[rev-vdW-DF2] Si₃N₄(0001) (β phase, clean surface), band of the C-H stretch of CH3 bonded to N (the 3rd highest in wavenumber of 3 such; one mode per cell) at the reacting site after the step Hf(NEtMe)4 → Hf(NEtMe)3* + NEtMe*, simulation cell of 1.5 nm² (remark: not checked against measurements; the product may have lower forms): IR intensity per cell with the field normal to the surface = 15 km/mol
[rev-vdW-DF2] alpha-cristobalite SiO₂ (101) surface carrying 4.9 × 10¹⁴ single silanols/cm², band of the umbrella of CH3 bonded to C (one mode per cell) at the reacting site after the step O-H* + Si(nPr)(OMe)3 → O-Si(nPr)(OMe)2* + MeOH, simulation cell of 1.6 nm² (remark: not checked against measurements; the product may have lower forms): IR intensity per cell with the field normal to the surface = 0.8 km/mol
[rev-vdW-DF2] NH₂/H-terminated AlN(10-10) (one NH₂ on each surface Al, one H on each surface N), band of the symmetric N-H stretch of weakly hydrogen-bonded NH2 bonded to Al (6 modes per cell), simulation cell of 0.9 nm² (remark: not checked against measurements): IR intensity per cell with the field normal to the surface = 1.1 km/mol
[PBEsol] clean p(2×2)-reconstructed Ge(100) surface with asymmetric dimers, band of the Ge-Cl stretch of Cl bonded to Ge (one mode per cell) at the reacting site after the step HfCl4 → HfCl3* + Cl*, simulation cell of 1.3 nm² (remark: not checked against measurements; the product may have lower forms; rough, from few k-points): sum of the two in-plane components of the infrared intensity per cell = 19 km/mol
[PBEsol] Si(110) covered with hydrogen except at the reacting site, band of the symmetric Ge-H stretch of GeH3 bonded to Si (one mode per cell) at the reacting site after the step GeH4(g) → GeH3* + H* (at two bonded surface atoms (bare Si and bare Si)), simulation cell of 1.3 nm² (remark: not checked against measurements; the product may have lower forms): IR intensity per cell with the field normal to the surface = 34 km/mol
[rev-vdW-DF2] hydroxylated monoclinic HfO2(001), with 7.6 bridging OH per nm², band of the O-H stretch of OH bonded to two Hf (4 modes per cell) at the reacting site before the step O-H* + HfCl4 → O-HfCl3* + HCl, 1.1 nm² cell (remark: not checked against measurements): IR intensity per cell with the field normal to the surface = 43 km/mol
[rev-vdW-DF2] clean Mo(110), band of the up-and-down vibration of H bonded to three Mo (mixed with the in-plane vibration of H bonded to three Mo; one mode per cell) at the reacting site before the step F* + H* → HF (earlier: HF dissociates at a bond to H), simulation cell of 1.1 nm² (remark: not checked against measurements): IR intensity per cell with the field normal to the surface = 0.8 km/mol
[r2SCAN+rVV10] bare Co(0001), band of the S-C stretch of CH2 bonded to C and S (mixed with the skeletal bend at CH2 bonded to C and S; one mode per cell) at the reacting site after the step EtSH → SEt* + H* (EtSH dissociates at a bond to H), 0.8 nm² cell (remark: not checked against measurements; the product may have lower forms): IR intensity per cell with the field normal to the surface = 0.3 km/mol
[rev-vdW-DF2] hydroxylated monoclinic ZrO₂(-111) (bridging OH density 4.5 nm⁻²), band of the antisymmetric Si-C stretch of CH3 bonded to Si (mixed with the rock of CH3 bonded to Si; one mode per cell) at the reacting site after the step O-H* + SiMe3(NMe2) → O-SiMe3* + HNMe2, simulation cell of 1.3 nm² (remark: not checked against measurements; the product may have lower forms): IR intensity per cell with the field normal to the surface = 0.0 km/mol
[r2SCAN+rVV10] hydroxylated α-Al2O3(1-102), with 4.1 terminal OH and 4.1 bridging OH per nm², band of the bend of OH bonded to three Al (the higher in wavenumber of 2 such; 5 modes per cell), 1.2 nm² cell (remark: not checked against measurements): IR intensity per cell with the field normal to the surface = 3.0 km/mol
[r2SCAN+rVV10] hydroxylated β-Ga2O3(010), with 5.8 terminal OH and 5.8 bridging OH per nm², band of the bend of OH bonded to two Ga (the 3rd highest in wavenumber of 6 such; 2 modes per cell), 1.4 nm² cell (remark: not checked against measurements; noisy force constants): IR intensity per cell with the field normal to the surface = 27 km/mol